Simulation summary

La5As4Bi (space group I4/mmm), -3% uniaxial strain along [110], other dimensions held
functional: r2SCAN
reflectance at 589 nm: 33.30 %
real part of the complex refractive index at 589 nm: 3.144
k at 589 nm: 1.297
real part of the complex refractive index at 193 nm: 1.719
k at 193 nm: 2.498